{"formula": "Cs3Rb2CuSb2", "sg": "R-3m, #166", "xc": "r2SCAN+D3(BJ)-ATM", "low-frequency dielectric constant": 12.0}
{"formula": "CdHgZn2S4", "sg": "I-42m, #121", "xc": "GGA-PBEsol", "remark": "doubtful", "low-frequency dielectric constant": 11.7}
{"formula": "K2TeBr4I2", "sg": "I4/m", "case": "on the lattice of Rb2TeBr4I2", "xc": "r²SCAN", "low-frequency dielectric constant": 9.7}
{"formula": "RbScSe2", "sg": "P-3m1, #164", "xc": "GGA-PBEsol", "low-frequency dielectric constant": 15.5}